First-principles data

PBEsol run on Mn diffusion along the Σ5(310)[001] STGB in fcc Cu (remark: the same calculation in r2SCAN missed its lab check) finished: energy of substitutional Mn above the most favourable Mn configuration there = 0.00 eV, relative energy of the substitutional Mn–vacancy pair on Cu sites, referenced to the most stable Mn state there = 0.76 eV, relative energy of the Mn interstitial or interstitialcy, referenced to the most stable Mn state there = 0.29 eV